First-principles data

* Cs2GaMoF6 in Fm-3m: r²SCAN+U ρ_calc 4.70 g/cm3, energy relative to competing phases 112 meV/atom
* Ce1 Os2 Sc1 Si4 in Immm, orthorhombic: PBE ρ_calc 8.06 g/cm3, atomization energy per atom 6.10 eV/atom, density of states at the Fermi level 0.77 per eV per atom
* Mo2 O5 in C2/c, monoclinic: r²SCAN+U ρ_calc 4.27 g/cm3, energy relative to competing phases 34 meV/atom
* Ba1 Cl1 O2 Sb1 in Cmcm, orthorhombic: optB86b-vdW ρ_calc 5.24 g/cm3, energy relative to competing phases -79 meV/atom